r2SCAN meta-GGA run on Zr2Ti6N8Te (Cmmm), interstitial He finished: change of the cell's net moment with one He atom added = 0.00 μB
r2SCAN+rVV10 run on TlRhO₂(OH)₂ (Pm) finished: formation energy = -0.94 eV/atom